DFT results

compound  case  method  remark  Marcus capture barrier (electron capture at charge +2) [eV]
Si (elemental silicon)  tellurium-tellurium pair (TeSi–TeSi), spin state with total moment 0 μB for defect charge +2 and 1 μB for defect charge +1  HISS  it has rearranged away from the named sites; such barriers missed their lab check, and real ones can be far lower  0.67